Simulation summary

When C3H8ON2 (space group No. 43) is calculated with DFT-HSE06, the electronic contribution to the dielectric constant is 2.30, the refractive index is 1.52, the birefringence δ is 0.065, the reflectivity below the band gap is 0.042 and the electronic polarizability is 8.52 Å³ per formula unit.
We ran DFT-HSE06 on NpBr3 (neptunium(III) bromide) (space group No. 176) and found that its electronic contribution to the dielectric constant is 4.48, its refractive index is 2.12, its birefringence δ is 0.066, its reflectivity below the band gap is 0.128 and its electronic polarizability is 15.3 Å³ per formula unit.
We ran DFT-r2SCAN on Ag6TeO6 (silver orthotellurate) (space group No. 148) and found that its electronic contribution to the dielectric constant is 6.12, its phonon contribution to the static permittivity is 8.12, its refractive index is 2.47, its birefringence δ is 0.040, its reflectivity below the band gap is 0.180 and its electronic polarizability is 28.0 Å³ per formula unit.
We ran DFT-HSE06 on BaSrSn2Se4 (space group P2/m) and found that its electronic contribution to the dielectric constant is 8.17, its refractive index is 2.86, its birefringence δ is 0.243, its reflectivity below the band gap is 0.232 and its electronic polarizability is 40.9 Å³ per formula unit.